Relaxed structures from a DFT study of Hf on Zn's site near the interface of amorphous HfO2 on amorphous InGaZn4O7

They can include metastable forms and reference structures, such as a clean host or a free molecule. Learned potentials proposed many of the starting structures, and made any amorphous part.

A periodic cell (Ga11Hf41In11O157Zn43, charge +2), relaxed in r2SCAN:
263
Lattice="11 0 0 0 11 0 0 0 26.5684" pbc="T T T"
O 4.362 8.599 0.122
O 10.896 7.123 0.567
O 2.907 6.482 0.658
In 1.52 2.523 0.81
O 6.738 8.977 0.932
O 9.697 9.515 0.884
Zn 7.313 7.122 1.135
Zn 0.146 10.802 1.06
O 6.157 5.553 1.307
Zn 5.888 1.795 1.428
O 1.301 4.468 1.462
Zn 2.839 8.374 1.462
O 1.839 9.969 1.502
O 5.157 10.981 1.529
In 7.966 10.519 1.592
O 10.882 1.593 1.993
Zn 4.41 6.027 1.956
Zn 3.314 0.053 2.159
Zn 10.155 7.956 2.198
O 7.807 1.455 2.294
O 2.648 1.869 2.445
O 5.433 3.236 2.599
O 8.921 4.138 2.645
Zn 5.523 9.156 2.551
Ga 9.316 2.37 2.742
Zn 6.948 4.376 2.675
O 8.415 7.263 2.787
O 4.226 7.803 2.862
Zn 1.476 5.169 3.212
O 3.457 5.415 3.594
O 0.127 6.51 3.641
O 7.053 9.966 3.591
Zn 0.997 1.842 3.689
In 3.749 3.217 3.726
O 10.268 9.174 3.913
O 4.014 10.569 4.003
In 9.072 5.708 4.106
Zn 5.802 0.269 4.373
O 1.734 3.517 4.426
Zn 8.215 8.683 4.447
O 9.972 1.881 4.486
O 7.125 4.88 4.604
Ga 3.624 7.039 4.592
O 2.204 8.354 4.566
Zn 10.158 10.948 4.7
Ga 0.42 7.956 4.759
O 5.033 2.066 5.038
O 1.297 0.306 5.076
Ga 2.755 10.029 5.161
Zn 6.388 3.361 5.434
O 8.308 7.195 5.67
O 5.073 7.378 5.679
Zn 1.073 4.676 5.899
O 10.082 4.957 5.853
Zn 9.587 3.063 6.078
Zn 6.562 6.15 6.058
O 8.934 10.406 6.107
O 2.406 6.085 6.232
O 6.03 10.856 6.377
Ga 1.219 1.345 6.631
O 0.129 7.938 6.572
O 7.79 2.419 6.719
Zn 5.41 8.989 6.676
Zn 4.697 1.311 6.775
Ga 7.714 0.505 6.92
O 0.478 2.981 6.915
O 5.407 4.51 6.858
O 3.312 9.483 6.879
In 9.521 6.562 7.311
O 2.882 1.126 7.414
Zn 3.749 5.283 7.406
Zn 10.224 9.563 7.353
Zn 2.022 7.666 7.519
O 0.19 0.258 7.718
O 7.713 5.486 7.963
O 6.411 8.332 8.274
In 6.639 3.629 8.375
O 5.261 2.015 8.524
Ga 2.687 10.449 8.462
O 7.731 0.268 8.739
Zn 0.676 3.889 8.694
O 10.758 5.598 8.748
O 9.451 8.383 8.749
O 2.651 4.115 8.84
O 3.544 6.885 8.775
O 1.532 9.048 8.885
Zn 3.352 2.331 9.222
Zn 4.688 8.351 9.321
Ga 0.285 0.927 9.44
Zn 5.793 0.509 9.594
In 6.806 6.431 9.554
O 4.24 10.232 9.585
O 10.707 2.599 9.789
In 7.756 9.332 9.755
O 2.086 0.759 9.857
O 5.396 4.888 10.01
In 3.343 5.497 10.348
In 10.983 8.944 10.309
Zn 8.289 1.359 10.399
O 7.413 3.123 10.381
O 10.146 10.886 10.386
Ga 10.321 5.927 10.476
O 6.118 7.99 10.754
O 8.465 6.127 10.906
O 4.104 2.059 11.099
O 6.942 10.969 11.096
O 0.534 7.134 11.164
Zn 5.622 3.331 11.318
O 8.961 8.871 11.488
In 3.388 10.943 11.521
Zn 8.444 4.256 11.629
Zn 10.745 2.629 11.739
O 10.447 4.562 11.731
O 2.322 4.597 11.984
O 3.781 6.865 12.042
O 1.635 9.771 11.98
Zn 2.148 7.927 12.183
Zn 9.351 10.661 12.201
O 9.069 1.632 12.296
Zn 2.719 2.679 12.336
Ga 5.267 7.918 12.407
Zn 8.363 7.394 12.551
O 4.768 9.665 12.601
O 1.013 1.858 12.937
Zn 6.403 10.778 12.947
Zn 0.678 5.391 13.033
O 5.2 3.988 13.119
Zn 3.605 5.159 13.404
O 6.57 7.085 13.416
O 3.622 0.752 13.552
O 8.228 4.12 13.566
Zn 1.162 10.941 13.651
O 6.548 1.606 13.799
O 1.475 7.064 13.802
O 10.178 10.055 13.822
Ga 8.289 2.28 13.895
Zn 6.502 5.08 13.947
O 9.653 6.829 13.979
O 2.958 3.145 14.342
O 7.272 9.654 14.298
Hf 10.998 8.286 14.536
O 10.961 4.294 14.614
Zn 3.986 10.113 14.593
Hf 4.789 2.199 14.663
O 1.865 9.393 14.889
Hf 1.139 2.678 14.957
O 4.491 8.249 14.951
O 9.374 1.542 15.216
O 3.295 5.65 15.207
Hf 9.301 5.242 15.347
Hf 8.769 10.362 15.422
O 1.138 0.808 15.545
O 7.308 5.896 15.531
Hf 6.571 7.87 15.528
Hf 2.676 7.506 15.693
O 5.133 3.741 16.023
O 4.726 0.745 16.055
O 8.522 8.361 16.146
O 8.207 3.751 16.215
O 0.63 7.367 16.217
O 10.539 9.622 16.297
O 7.539 0.499 16.529
O 1.785 3.351 16.779
Hf 3.399 4.62 16.949
O 5.642 6.694 17.038
O 5.963 9.213 17.012
Hf 1.405 10.374 16.991
O 9.651 5.943 17.206
O 2.943 9.044 17.189
Hf 8.703 2.091 17.28
Hf 6.606 4.786 17.364
O 3.079 6.539 17.58
Hf 10.149 7.907 17.585
Hf 5.83 0.176 17.664
O 10.186 0.867 18.123
Hf 4.588 8.073 18.096
O 1.988 0.834 18.164
O 10.147 3.451 18.189
O 7.225 2.975 18.359
O 4.796 4.42 18.449
Hf 0.882 2.4 18.555
O 0.401 9.33 18.617
O 7.599 5.865 18.839
O 8.766 8.687 18.919
O 7.5 0.423 18.97
O 4.75 9.985 18.97
O 5.08 1.592 19.212
O 2.204 3.981 19.206
Hf 9.45 5.122 19.268
O 0.175 6.728 19.265
Hf 9.298 10.65 19.6
O 5.536 7.486 19.813
Hf 4.133 3.333 20.059
Hf 7.142 2.063 20.343
Hf 7.593 7.709 20.281
Hf 1.598 5.609 20.353
Hf 1.077 8.843 20.43
O 0.527 2.044 20.511
O 8.549 3.695 20.48
Hf 4.317 0.061 20.556
O 2.631 7.478 20.622
O 2.364 10.364 20.615
O 8.944 1.192 20.822
O 10.815 4.684 20.856
O 8.901 6.452 20.99
O 10.814 10.368 21.043
O 3.254 1.766 21.103
O 5.816 3.489 21.107
O 3.417 4.924 21.301
O 8.269 9.557 21.261
O 6.113 0.57 21.431
Hf 9.933 2.787 21.645
Hf 4.618 7.396 21.677
Hf 1.528 0.819 21.865
O 4.665 9.477 21.851
O 10.948 7.936 22.026
O 6.649 7.996 22.148
O 1.305 5.85 22.434
O 5.669 5.903 22.624
Hf 10.031 5.978 22.631
O 7.764 2.535 22.68
Hf 6.546 10.048 22.683
O 1.547 3.093 22.864
Hf 9.877 9.843 22.866
O 10.765 1.138 22.982
Hf 6.455 4.086 23
O 1.471 9.698 22.998
Hf 2.794 4.499 23.233
O 10.18 3.977 23.297
O 3.525 7.387 23.379
O 8.153 5.474 23.486
Hf 1.497 7.677 23.487
O 4.548 3.451 23.627
O 8.248 10.846 23.567
O 2.454 0.899 23.724
O 8.872 8.15 23.704
Hf 7.027 7.104 24.103
O 5.682 0.608 24.232
Hf 0.396 2.472 24.541
O 10.908 6.723 24.528
O 6.055 8.926 24.493
Hf 7.691 1.475 24.652
O 2.39 5.695 24.847
O 10.692 9.705 24.777
Hf 4.05 1.832 24.862
O 7.104 3.55 25
Zn 9.034 4.121 25.005
Hf 1.8 10.426 24.983
O 9.462 2.077 25.173
O 5.541 6.102 25.238
O 2.075 8.42 25.299
O 2.326 2.965 25.441
Hf 3.855 7.151 25.475
Hf 9.8 8.116 25.681
O 3.614 0.015 25.805
O 10.904 4.115 25.789
O 8.116 7.059 25.906
O 0.811 0.907 26.027
Hf 5.521 10.168 26.096
O 7.237 0.387 26.321
Zn 5.844 4.391 26.294
O 5.005 2.612 26.415
Hf 1.04 5.656 26.427

A periodic cell (Ga11Hf41In11O157Zn43), relaxed in r2SCAN:
263
Lattice="11 0 0 0 11 0 0 0 26.5684" pbc="T T T"
O 4.375 8.593 0.09
O 2.922 6.459 0.648
O 10.894 7.107 0.555
In 1.481 2.53 0.845
O 6.733 8.972 0.935
O 9.694 9.496 0.874
Zn 7.314 7.12 1.138
Zn 0.114 10.804 1.084
O 6.159 5.554 1.29
O 1.876 9.984 1.276
Zn 5.88 1.793 1.461
O 1.272 4.481 1.471
Zn 2.865 8.37 1.46
O 5.157 10.979 1.503
In 7.968 10.502 1.615
O 10.853 1.583 2.001
Zn 4.414 5.996 1.972
Zn 3.305 0.052 2.126
Zn 10.145 7.927 2.204
O 7.785 1.453 2.28
O 2.625 1.85 2.454
O 5.377 3.268 2.555
O 8.898 4.137 2.628
Zn 5.517 9.146 2.574
Zn 6.921 4.37 2.683
Ga 9.287 2.371 2.76
O 8.399 7.259 2.778
O 4.212 7.791 2.837
Zn 1.453 5.174 3.228
O 3.439 5.404 3.582
O 0.102 6.522 3.618
O 7.041 9.964 3.589
Zn 0.973 1.838 3.711
In 3.731 3.21 3.75
O 10.266 9.181 3.887
O 3.998 10.549 3.962
In 9.049 5.706 4.109
Zn 5.783 0.265 4.381
O 1.705 3.521 4.413
O 9.95 1.879 4.488
O 2.189 8.357 4.511
Zn 8.213 8.711 4.495
O 7.102 4.875 4.595
Ga 3.593 7.014 4.607
Ga 0.409 7.959 4.75
Zn 10.152 10.945 4.708
O 5.03 2.059 5.026
O 1.282 0.294 5.068
Ga 2.748 10.019 5.148
Zn 6.394 3.353 5.462
O 5.079 7.378 5.631
O 8.305 7.188 5.664
O 10.081 4.955 5.844
Zn 1.071 4.672 5.904
Zn 9.581 3.061 6.097
Zn 6.551 6.142 6.07
O 8.904 10.356 6.08
O 2.42 6.091 6.193
O 6.011 10.844 6.371
Ga 1.211 1.334 6.633
O 0.137 7.934 6.564
O 7.788 2.394 6.712
Zn 5.395 8.971 6.666
Zn 4.695 1.319 6.782
Ga 7.704 0.482 6.907
O 0.475 2.977 6.913
O 5.403 4.5 6.865
O 3.29 9.452 6.862
In 9.522 6.549 7.311
Zn 10.218 9.553 7.34
O 2.875 1.095 7.401
Zn 3.734 5.261 7.406
Zn 2.019 7.664 7.518
O 0.147 0.264 7.707
O 7.73 5.461 7.942
O 6.401 8.303 8.249
In 6.651 3.6 8.38
O 5.244 2 8.543
Ga 2.693 10.434 8.458
O 7.726 0.249 8.734
Zn 0.665 3.879 8.693
O 9.448 8.377 8.739
O 2.641 4.096 8.836
O 10.776 5.603 8.762
O 3.515 6.871 8.761
O 1.523 9.05 8.895
Zn 3.348 2.321 9.229
Zn 4.682 8.327 9.292
Ga 0.277 0.919 9.434
In 6.804 6.393 9.536
Zn 5.803 0.48 9.588
O 4.241 10.214 9.585
In 7.737 9.305 9.735
O 10.687 2.591 9.793
O 2.081 0.757 9.852
O 5.381 4.872 10.03
In 3.33 5.481 10.343
In 10.949 8.927 10.289
Zn 8.296 1.365 10.384
O 7.412 3.116 10.416
O 10.152 10.884 10.406
Ga 10.322 5.912 10.489
O 6.12 7.971 10.731
O 8.463 6.114 10.92
O 4.086 2.049 11.14
O 6.958 10.969 11.119
O 0.512 7.141 11.202
Zn 5.615 3.328 11.33
O 8.945 8.853 11.486
In 3.393 10.954 11.513
Zn 10.745 2.618 11.736
Zn 8.439 4.25 11.653
O 10.445 4.554 11.76
O 2.307 4.606 12.019
O 1.667 9.79 12.047
O 3.776 6.84 12.067
Zn 2.145 7.919 12.161
Zn 9.275 10.649 12.18
O 9.081 1.632 12.322
Zn 2.708 2.705 12.339
Ga 5.278 7.878 12.362
Zn 8.351 7.372 12.541
O 4.755 9.618 12.581
O 1.02 1.862 12.954
Zn 0.693 5.387 13.041
Zn 6.363 10.79 12.956
O 5.21 3.985 13.15
Zn 3.626 5.171 13.414
O 6.558 7.085 13.436
O 3.75 0.714 13.639
O 8.248 4.135 13.614
Zn 1.081 10.95 13.636
O 1.469 7.08 13.813
O 10.155 10.058 13.807
O 6.584 1.596 13.854
Ga 8.311 2.287 13.907
Zn 6.506 5.075 13.989
O 9.631 6.847 14.012
O 7.241 9.656 14.316
O 2.971 3.118 14.362
Zn 3.859 9.959 14.426
Hf 10.991 8.29 14.516
Hf 4.817 2.205 14.689
O 10.975 4.311 14.651
O 1.859 9.392 14.926
Hf 1.149 2.682 14.966
O 4.445 8.2 15.003
O 9.385 1.558 15.248
O 3.219 5.621 15.223
Hf 9.311 5.254 15.371
Hf 8.75 10.371 15.412
O 1.132 0.806 15.538
Hf 6.551 7.884 15.53
O 7.326 5.924 15.56
Hf 2.631 7.473 15.735
O 5.169 3.862 16.013
O 0.585 7.366 16.217
O 8.488 8.39 16.183
O 4.776 1.014 16.26
O 8.22 3.774 16.258
O 10.524 9.63 16.277
O 7.565 0.495 16.558
O 1.789 3.34 16.797
Hf 3.412 4.603 16.961
O 5.916 9.254 16.986
Hf 1.386 10.386 16.99
O 5.654 6.718 17.07
Hf 8.714 2.099 17.302
O 9.65 5.963 17.255
O 2.879 9.016 17.255
Hf 6.604 4.797 17.372
O 3.078 6.511 17.606
Hf 10.107 7.945 17.574
Hf 5.856 0.209 17.702
O 10.212 0.892 18.133
Hf 4.581 8.102 18.094
O 1.998 0.833 18.165
O 10.161 3.461 18.213
O 7.238 2.991 18.389
O 4.809 4.403 18.472
Hf 0.895 2.398 18.565
O 0.311 9.403 18.622
O 7.592 5.886 18.887
O 8.735 8.706 18.922
O 7.541 0.452 18.991
O 4.758 9.996 18.983
O 2.231 3.967 19.218
O 5.105 1.595 19.271
Hf 9.441 5.12 19.291
O 0.253 6.833 19.307
Hf 9.337 10.653 19.61
O 5.539 7.51 19.81
Hf 4.152 3.317 20.076
Hf 1.637 5.625 20.334
Hf 7.598 7.699 20.279
Hf 7.167 2.066 20.382
Hf 1.064 8.802 20.385
O 0.581 2.03 20.527
O 8.57 3.707 20.508
Hf 4.327 0.045 20.582
O 2.666 7.497 20.614
O 2.374 10.33 20.608
O 8.99 1.204 20.827
O 10.857 4.688 20.818
O 8.952 6.474 20.983
O 5.83 3.495 21.124
O 10.852 10.361 21.061
O 3.275 1.739 21.161
O 3.456 4.96 21.279
O 8.306 9.561 21.273
O 6.141 0.553 21.436
Hf 9.993 2.79 21.641
Hf 4.63 7.397 21.671
Hf 1.547 0.762 21.889
O 4.674 9.476 21.88
O 10.974 7.975 22.037
O 6.666 7.998 22.14
O 1.327 5.882 22.408
O 5.686 5.903 22.607
Hf 10.058 5.99 22.638
O 7.756 2.524 22.675
Hf 6.57 10.048 22.698
O 1.59 3.155 22.892
Hf 9.883 9.84 22.866
O 10.779 1.159 22.958
Hf 6.481 4.091 23.014
O 1.552 9.725 23.053
Hf 2.842 4.551 23.213
O 10.204 3.996 23.273
O 3.54 7.361 23.379
O 8.168 5.479 23.466
Hf 1.519 7.705 23.489
O 4.569 3.462 23.637
O 8.268 10.848 23.572
O 8.889 8.142 23.694
O 2.347 0.958 23.81
Hf 7.042 7.1 24.097
O 5.706 0.602 24.219
Hf 0.471 2.438 24.538
O 10.922 6.722 24.513
O 6.09 8.921 24.489
Hf 7.707 1.474 24.665
O 2.402 5.677 24.845
O 10.708 9.689 24.772
Hf 4.053 1.848 24.87
O 7.152 3.559 25.004
Zn 9.087 4.094 24.994
O 9.499 2.068 25.13
Hf 1.817 10.41 25.084
O 5.556 6.081 25.213
O 2.076 8.378 25.317
O 2.368 2.95 25.52
Hf 3.868 7.126 25.481
Hf 9.808 8.11 25.684
O 3.656 0.012 25.771
O 10.947 4.093 25.77
O 8.119 7.061 25.898
O 0.792 0.908 26.049
Hf 5.552 10.165 26.095
O 7.285 0.353 26.307
Zn 5.882 4.38 26.303
O 5.076 2.583 26.385
Hf 1.057 5.65 26.427

A periodic cell (Ga11Hf41In11O157Zn43, charge +1, net moment 1 μB), relaxed in r2SCAN:
263
Lattice="11 0 0 0 11 0 0 0 26.5684" pbc="T T T"
O 4.37 8.598 0.108
O 10.896 7.114 0.556
O 2.917 6.471 0.654
In 1.492 2.523 0.835
O 6.738 8.975 0.931
O 9.696 9.503 0.873
Zn 7.315 7.121 1.132
Zn 0.131 10.799 1.072
O 6.16 5.554 1.297
Zn 5.886 1.794 1.445
O 1.86 9.975 1.396
O 1.282 4.474 1.472
Zn 2.854 8.369 1.465
O 5.157 10.981 1.515
In 7.969 10.51 1.601
O 10.864 1.583 2.001
Zn 4.414 6.008 1.964
Zn 3.311 0.053 2.145
Zn 10.151 7.938 2.196
O 7.795 1.453 2.288
O 2.634 1.858 2.454
O 5.403 3.253 2.575
O 8.91 4.136 2.635
Zn 5.521 9.15 2.557
Zn 6.934 4.373 2.678
Ga 9.299 2.37 2.753
O 8.408 7.261 2.78
O 4.223 7.794 2.851
Zn 1.465 5.171 3.223
O 3.448 5.408 3.587
O 0.113 6.516 3.627
O 7.047 9.964 3.587
Zn 0.984 1.839 3.704
In 3.739 3.212 3.738
O 10.266 9.177 3.896
O 4.007 10.558 3.984
In 9.06 5.706 4.105
Zn 5.793 0.265 4.375
O 1.719 3.518 4.422
O 9.959 1.879 4.489
O 2.196 8.355 4.534
Zn 8.213 8.693 4.463
O 7.114 4.876 4.598
Ga 3.608 7.024 4.598
Zn 10.151 10.946 4.701
Ga 0.414 7.958 4.751
O 5.032 2.06 5.03
O 1.287 0.297 5.071
Ga 2.75 10.023 5.153
Zn 6.391 3.356 5.446
O 8.307 7.191 5.663
O 5.074 7.374 5.656
O 10.081 4.955 5.847
Zn 1.071 4.673 5.903
Zn 9.581 3.062 6.088
Zn 6.557 6.144 6.062
O 8.916 10.381 6.092
O 2.412 6.088 6.209
O 6.019 10.849 6.373
Ga 1.212 1.338 6.631
O 0.133 7.936 6.566
O 7.787 2.405 6.716
Zn 5.402 8.979 6.665
Zn 4.694 1.314 6.776
Ga 7.707 0.493 6.913
O 0.474 2.977 6.914
O 5.402 4.501 6.858
O 3.297 9.464 6.869
In 9.521 6.554 7.308
Zn 10.218 9.556 7.341
O 2.876 1.108 7.404
Zn 3.741 5.272 7.402
Zn 2.02 7.666 7.515
O 0.166 0.258 7.712
O 7.72 5.47 7.944
O 6.404 8.317 8.256
In 6.642 3.612 8.375
O 5.249 2.005 8.533
Ga 2.687 10.44 8.457
O 7.726 0.258 8.737
Zn 0.667 3.882 8.692
O 9.445 8.379 8.738
O 2.642 4.104 8.835
O 10.765 5.599 8.754
O 3.527 6.877 8.764
O 1.526 9.048 8.891
Zn 3.348 2.325 9.221
Zn 4.682 8.338 9.299
Ga 0.276 0.921 9.436
In 6.805 6.407 9.537
Zn 5.797 0.491 9.588
O 4.238 10.223 9.581
In 7.74 9.316 9.74
O 10.692 2.593 9.789
O 2.08 0.759 9.85
O 5.385 4.877 10.012
In 3.333 5.487 10.34
In 10.957 8.933 10.291
Zn 8.287 1.364 10.392
O 7.41 3.12 10.398
O 10.147 10.882 10.397
Ga 10.319 5.916 10.482
O 6.118 7.973 10.733
O 8.461 6.116 10.91
O 4.09 2.053 11.121
O 6.947 10.968 11.11
O 0.517 7.14 11.18
Zn 5.616 3.333 11.322
O 8.945 8.856 11.481
In 3.385 10.956 11.511
Zn 8.437 4.252 11.645
Zn 10.743 2.621 11.736
O 10.444 4.556 11.745
O 2.31 4.603 11.998
O 3.772 6.847 12.048
O 1.655 9.786 12.018
Zn 2.141 7.922 12.164
Zn 9.289 10.65 12.182
O 9.074 1.632 12.308
Zn 2.713 2.7 12.334
Ga 5.272 7.882 12.371
Zn 8.35 7.377 12.543
O 4.751 9.624 12.566
O 1.021 1.857 12.939
Zn 0.685 5.385 13.036
Zn 6.362 10.788 12.953
O 5.204 3.996 13.126
Zn 3.615 5.167 13.408
O 6.559 7.081 13.425
O 3.73 0.718 13.609
O 8.237 4.129 13.593
Zn 1.084 10.945 13.634
O 6.572 1.601 13.832
O 1.464 7.072 13.8
O 10.16 10.055 13.803
Ga 8.303 2.285 13.902
Zn 6.499 5.07 13.988
O 9.634 6.838 13.994
O 2.967 3.121 14.345
O 7.249 9.657 14.3
Zn 3.866 9.975 14.43
Hf 10.988 8.286 14.517
O 10.969 4.302 14.632
Hf 4.811 2.207 14.684
O 1.858 9.389 14.9
Hf 1.147 2.68 14.961
O 4.452 8.205 14.967
O 9.383 1.551 15.231
O 3.226 5.626 15.212
Hf 9.308 5.25 15.363
Hf 8.753 10.369 15.41
O 1.135 0.803 15.529
O 7.324 5.92 15.549
Hf 6.553 7.882 15.524
Hf 2.639 7.48 15.719
O 5.163 3.85 15.998
O 4.762 0.982 16.227
O 8.215 3.765 16.237
O 0.594 7.365 16.21
O 8.495 8.384 16.166
O 10.528 9.628 16.275
O 7.558 0.495 16.545
O 1.789 3.343 16.785
Hf 3.408 4.61 16.955
O 5.918 9.248 16.978
Hf 1.391 10.386 16.986
O 5.649 6.716 17.055
O 9.649 5.959 17.237
O 2.897 9.026 17.225
Hf 8.709 2.097 17.294
Hf 6.605 4.796 17.367
O 3.077 6.521 17.592
Hf 10.116 7.937 17.574
Hf 5.849 0.206 17.69
O 10.204 0.887 18.127
Hf 4.582 8.098 18.09
O 1.991 0.837 18.159
O 10.156 3.462 18.202
O 7.234 2.991 18.376
O 4.806 4.406 18.459
Hf 0.889 2.404 18.559
O 0.335 9.386 18.614
O 7.593 5.884 18.87
O 8.741 8.704 18.916
O 7.531 0.452 18.98
O 4.757 9.995 18.976
O 2.223 3.975 19.209
O 5.101 1.598 19.257
Hf 9.442 5.124 19.283
O 0.226 6.808 19.293
Hf 9.325 10.656 19.603
O 5.536 7.506 19.807
Hf 4.146 3.324 20.068
Hf 1.624 5.624 20.336
Hf 7.595 7.705 20.277
Hf 7.157 2.067 20.37
Hf 1.065 8.815 20.392
O 0.564 2.04 20.52
O 8.562 3.706 20.496
Hf 4.323 0.051 20.571
O 2.654 7.495 20.609
O 2.368 10.342 20.598
O 8.975 1.2 20.826
O 10.843 4.691 20.828
O 8.934 6.47 20.984
O 3.265 1.75 21.137
O 5.824 3.496 21.118
O 10.84 10.366 21.051
O 3.447 4.96 21.278
O 8.294 9.561 21.267
O 6.131 0.559 21.434
Hf 9.972 2.791 21.641
Hf 4.624 7.398 21.669
Hf 1.539 0.779 21.872
O 4.666 9.478 21.87
O 10.962 7.969 22.032
O 6.657 8 22.14
O 1.319 5.881 22.412
O 5.679 5.905 22.614
Hf 10.049 5.986 22.632
O 7.759 2.529 22.674
Hf 6.555 10.05 22.695
O 1.585 3.154 22.89
Hf 9.873 9.842 22.858
O 10.778 1.159 22.962
Hf 6.473 4.091 23.008
O 1.536 9.721 23.024
Hf 2.836 4.553 23.215
O 10.198 3.991 23.279
O 3.53 7.36 23.374
O 8.163 5.479 23.47
Hf 1.508 7.703 23.486
O 4.563 3.463 23.636
O 8.257 10.848 23.57
O 8.878 8.148 23.696
O 2.378 0.952 23.775
Hf 7.035 7.102 24.097
O 5.694 0.604 24.225
Hf 0.452 2.455 24.534
O 10.917 6.725 24.515
O 6.068 8.921 24.491
Hf 7.703 1.477 24.659
O 10.707 9.689 24.761
Hf 4.049 1.849 24.869
O 2.399 5.685 24.851
O 7.137 3.558 25.001
Zn 9.071 4.104 24.995
Hf 1.81 10.422 25.032
O 9.489 2.072 25.138
O 5.549 6.092 25.224
O 2.082 8.402 25.306
O 2.353 2.951 25.506
Hf 3.862 7.142 25.479
Hf 9.805 8.112 25.678
O 3.636 0.015 25.782
O 10.932 4.101 25.776
O 8.119 7.059 25.898
O 0.797 0.903 26.041
Hf 5.537 10.169 26.093
O 7.263 0.37 26.312
Zn 5.869 4.388 26.296
O 5.053 2.596 26.397
Hf 1.052 5.649 26.429
